Task: estimate the r2SCAN result for InGa2F9 (P321).
Answer: energy separation between the two highest valence bands 0.00 eV

Q: What does r2SCAN+rVV10 give for Sn<sub>2</sub>SeI<sub>2</sub> (R-3m)?
A: The energy separation between the two highest valence bands is 1.68 eV.

Q: What does r2SCAN give for TlAsS<sub>2</sub>O<sub>8</sub> (R-3)?
A: The energy separation between the two highest valence bands is 1.03 eV.

Task: estimate the r2SCAN+rVV10 result for Pb<sub>3</sub>GaCl<sub>7</sub> (C2/m).
Answer: energy separation between the two highest valence bands 0.21 eV

Q: What does r2SCAN give for SrAlB<sub>3</sub>O<sub>7</sub> (Cmme)?
A: The energy separation between the two highest valence bands is 0.08 eV.

Q: What does r2SCAN+rVV10 give for VN<sub>3</sub>S<sub>2</sub>Cl<sub>2</sub> (P-1)?
A: The energy separation between the two highest valence bands is 0.36 eV.

Task: estimate the r2SCAN result for Sr<sub>2</sub>ScGaO<sub>5</sub> (Cmc2<sub>1</sub>).
Answer: energy separation between the two highest valence bands 0.07 eV

Q: What does r2SCAN give for Cs<sub>3</sub>LaNb<sub>2</sub>O<sub>8</sub> (P-3m1)?
A: The energy separation between the two highest valence bands is 0.00 eV.

Task: estimate the r2SCAN result for BaNd2PdO5 (P4/mbm).
Answer: energy separation between the two highest valence bands 0.00 eV

Task: estimate the r2SCAN result for Cd<sub>2</sub>(OH)<sub>3</sub>Cl (Pnma).
Answer: energy separation between the two highest valence bands 0.06 eV

Task: estimate the r2SCAN+rVV10 result for Na<sub>3</sub>Pm<sub>2</sub>YSe<sub>6</sub> (C2/m).
Answer: energy separation between the two highest valence bands 0.00 eV

Task: estimate the r2SCAN+rVV10 result for C<sub>3</sub>H<sub>5</sub>N<sub>7</sub>O<sub>5</sub> (P2<sub>1</sub>).
Answer: energy separation between the two highest valence bands 0.00 eV